Simulation summary

Crystal, System, Theory, Remark, Result
amorphous In-Ga-Zn oxide (In:Ga:Zn = 3:1:1), "O atom (bonded to 2 In and 2 Zn; 3.19 Å from the defect) at interstitial H (charge -1; as H on metal; nearest metals Zn at 1.6 Å, Ga at 1.8 Å, In at 3.1 Å, In at 3.3 Å and In at 3.3 Å)", LAK on r2SCAN geometries, "such values missed their lab check; a learned potential made the glass; usually not the lowest form at this charge; the sign means little, as η is near 1", ¹⁷O quadrupolar coupling constant C_Q 2.94 MHz
amorphous In-Ga-Zn oxide (In:Ga:Zn = 2:3:1), "O atom (bonded to 2 In and 2 Zn; 2.85 Å from the defect) at an O vacancy with one H 6.0 Å away (charge -1; as H on metal; the missing O was bonded to 1 In and 2 Ga; the metals nearest to the vacant site are In at 2.0 Å, Zn at 2.3 Å, Ga at 2.5 Å, Ga at 3.0 Å and In at 3.1 Å)", LAK on r2SCAN geometries, "such values missed their lab check; a learned potential made the glass; it may ionize in a larger cell; metals trap two of the electrons, and in HSE06 such forms are almost never as stable as charge +1", ¹⁷O quadrupolar coupling constant C_Q 0.64 MHz
"amorphous multicomponent oxide with In, Ga and Zn cations in a mole ratio of 1:4:1", "O atom (bonded to 3 Ga; 2.91 Å from the defect) at an O vacancy with one H 2.5 Å away (charge +1; as H on metal; the missing O was bonded to 3 Ga; the metals nearest to the vacant site are Ga at 1.8 Å, Ga at 2.2 Å, Ga at 2.3 Å, Zn at 2.8 Å and Ga at 3.1 Å)", LAK on r2SCAN geometries, such values missed their lab check; a learned potential made the glass, ¹⁷O quadrupolar coupling constant C_Q 4.85 MHz
"amorphous multicomponent oxide with In, Ga and Zn cations in a mole ratio of 1:2:1", "O atom (bonded to 2 Ga and 1 Zn; 3.09 Å from the defect) at interstitial H (charge -1; as a hydroxyl; nearest metals Ga at 2.5 Å, Ga at 2.5 Å, Ga at 2.8 Å, In at 2.8 Å and In at 3.0 Å)", LAK on r2SCAN geometries, "such values missed their lab check; a learned potential made the glass; it may ionize in a larger cell; metals trap two of the electrons, and in HSE06 such forms are almost never as stable as charge +1; includes a lasting rearrangement of the glass; the sign means little, as η is near 1", ¹⁷O quadrupolar coupling constant C_Q -4.28 MHz
a-InZnO (In:Zn = 1:2), "O atom (bonded to 2 In and 1 Zn at 2.02 to 2.18 Å), pristine, quenched model 5", LAK on r2SCAN geometries, such values missed their lab check; a learned potential made the glass, ¹⁷O quadrupolar coupling constant C_Q 1.77 MHz
amorphous In-Ga-Zn oxide (In:Ga:Zn = 1:3:6), "O atom (bonded to 1 In, 1 Ga and 1 Zn at 1.79 to 2.10 Å), defect-free, quenched sample 7", r2SCAN with semicore states, such values missed their lab check; a learned potential made the glass, ¹⁷O quadrupolar coupling constant C_Q 4.91 MHz
amorphous Ga-Zn oxide (Ga:Zn = 5:1), "O atom (bonded to 1 Ga and 2 Zn at 1.82 to 1.94 Å), defect-free, quenched sample 6", r2SCAN with semicore states, such values missed their lab check; a learned potential made the glass, ¹⁷O quadrupolar coupling constant C_Q 4.95 MHz
a-InGaO (In:Ga = 2:1), "O atom (bonded to 2 In and 2 Ga; to 1 In and 2 Ga without the defect; 2.58 Å from the defect) at an O vacancy with one H 2.6 Å away (charge -1; as H on metal; the missing O was bonded to 3 In and 1 Ga; the metals nearest to the vacant site are In at 1.7 Å, Ga at 2.2 Å, In at 2.2 Å, Ga at 2.5 Å and Ga at 3.5 Å)", DFT (r2SCAN), "such values missed their lab check; a learned potential made the glass; metals trap two of the electrons, and in HSE06 such forms are almost never as stable as charge +1; the sign means little, as η is near 1", ¹⁷O quadrupolar coupling constant C_Q 2.34 MHz; asymmetry parameter η of the electric field gradient tensor 0.97
"amorphous multicomponent oxide with In, Ga and Zn cations in a mole ratio of 1:1:4", "O atom (bonded to 1 In and 3 Zn; 3.65 Å from the defect) at an O vacancy with one H 2.9 Å away (charge -1; as H on metal; the missing O was bonded to 4 Zn; the metals nearest to the vacant site are Zn at 1.1 Å, Zn at 1.6 Å, Zn at 2.2 Å, Zn at 3.2 Å and Zn at 3.3 Å)", LAK on r2SCAN geometries, "such values missed their lab check; a learned potential made the glass; metals trap two of the electrons, and in HSE06 such forms are almost never as stable as charge +1; includes a lasting rearrangement of the glass", ¹⁷O quadrupolar coupling constant C_Q 1.61 MHz
a-InZnO (In:Zn = 2:1), "O atom (bonded to 4 In; 3.71 Å from the defect) at interstitial H (charge +1; as a hydroxyl; nearest metals In at 2.7 Å, In at 2.8 Å, Zn at 2.8 Å, In at 2.9 Å and In at 3.1 Å)", HSE06 on r2SCAN geometries, "such values missed their lab check; a learned potential made the glass; the sign means little, as η is near 1", ¹⁷O quadrupolar coupling constant C_Q 1.85 MHz
a-GaZnO (Ga:Zn = 1:1), "O atom (bonded to 1 Ga and 2 Zn; 3.13 Å from the defect) at interstitial H (charge -1; as a hydroxyl; nearest metals Ga at 2.3 Å, Zn at 2.4 Å, Zn at 2.6 Å, Zn at 2.7 Å and Zn at 2.9 Å)", DFT (r2SCAN), such values missed their lab check; a learned potential made the glass; metals trap two of the electrons, ¹⁷O quadrupolar coupling constant C_Q 5.40 MHz; asymmetry parameter η of the electric field gradient tensor 0.52
amorphous InGaZnO4 of low density (5.24 g/cm³), "O atom (bonded to 2 In, 1 Ga and 1 Zn; 2.78 Å from the defect) at an O vacancy holding one H (charge -1; as H on metal; the missing O was bonded to 1 In, 1 Ga and 1 Zn; nearest metals Ga at 1.5 Å, Zn at 1.7 Å, In at 2.3 Å, Zn at 3.0 Å and Zn at 3.3 Å)", HSE06 on r2SCAN geometries, "such values missed their lab check; a learned potential made the glass; it may ionize in a larger cell; metals trap two of the electrons, and in HSE06 such forms are almost never as stable as charge +1", ¹⁷O quadrupolar coupling constant C_Q 3.90 MHz
a-InZnO (In:Zn = 5:1), "O atom (bonded to 3 In and 1 Zn; 3.67 Å from the defect) at an O vacancy holding one H (charge +1; as H on metal; the missing O was bonded to 3 In; nearest metals In at 1.9 Å, In at 2.0 Å, In at 2.1 Å, Zn at 3.5 Å and In at 3.5 Å)", HSE06 on r2SCAN geometries, such values missed their lab check; a learned potential made the glass, ¹⁷O quadrupolar coupling constant C_Q 2.19 MHz
amorphous In-Ga oxide (In:Ga = 1:5), "O atom (bonded to 1 In and 2 Ga at 1.87 to 2.13 Å), defect-free, quenched sample 8", LAK on r2SCAN geometries, such values missed their lab check; a learned potential made the glass, ¹⁷O quadrupolar coupling constant C_Q 4.96 MHz
a-InGaO (In:Ga = 1:2), "O atom (bonded to 1 In and 2 Ga; 2.91 Å from the defect) at interstitial H (charge -1; as H on metal; nearest metals In at 1.7 Å, In at 2.3 Å, Ga at 3.0 Å, In at 3.1 Å and Ga at 3.1 Å)", DFT (r2SCAN), such values missed their lab check; a learned potential made the glass; usually not the lowest form at this charge, ¹⁷O quadrupolar coupling constant C_Q 4.45 MHz; asymmetry parameter η of the electric field gradient tensor 0.56
am-Ga2O3, "O atom (bonded to 3 Ga; 2.56 Å from the defect) at an O vacancy holding one H (charge -1; as H on metal; the missing O was bonded to 3 Ga; nearest metals Ga at 1.9 Å, Ga at 1.9 Å, Ga at 2.0 Å, Ga at 2.6 Å and Ga at 3.2 Å)", HSE06 on r2SCAN geometries, such values missed their lab check; a learned potential made the glass; metals trap two of the electrons, ¹⁷O quadrupolar coupling constant C_Q 6.66 MHz